Calculated properties

clean Si(001)-(2×1), reaction SiH3CH3(g) → SiH3* + CH3* (dissociative adsorption; the two halves go to the two atoms of one dimer) at whichever two nearby dimer atoms give the lowest path (bare Si and bare Si), surface supercell of 2.36 nm²; transition-state theory on RPBE//r2SCAN+rVV10 (remark: r2SCAN+rVV10 missed its lab check on barriers); log₁₀ of the rate of crossing the barrier from the gas, per free site, in s⁻¹, at p = 1 Torr and T = 400 °C: -9.3; log₁₀ of the rate of crossing the barrier from the gas, per free site, in s⁻¹, at p = 1 Torr and T = 600 °C: -6.7; log₁₀ of the rate of crossing the barrier from the gas, per free site, in s⁻¹, at p = 1 Torr and T = 800 °C: -5.1; log₁₀ of the rate of crossing the barrier from the gas, per free site, in s⁻¹, at p = 1 Torr and T = 1000 °C: -4.0